Simulation summary

When Ga solute at the (10$\bar{1}$2)[1$\bar{2}$10] symmetrical tilt grain boundary in hcp Ru (0.69 nm² per solute atom) is calculated with DFT-PBEsol (remark: only its sign in r2SCAN was checked against measurements), the change in Griffith work of interfacial separation per solute atom (Rice-Wang, negative if embrittling), solute kept at the site where cleavage finds it is -0.59 eV.

We ran DFT (r2SCAN) on a Si vacancy with 4 N in place of 4 C beside it near the interface of SiO2 on the polar faces of 4H-SiC (distance from interface 1 3.2 Å, within 4H-SiC, (0001) Si-face in contact with SiO$_2$) (remark: one site in one model; shallow levels aren't counted) and found that its stable charge state across the 4H-SiC band gap is 0.00 e.